Simulation summary

Hf$_2$ZrBa$_3$O$_9$ (space group P$\bar{3}$m1) by MACE-MPA-0 (machine-learned potential) => mean atomic volume 15.1 Å^3/atom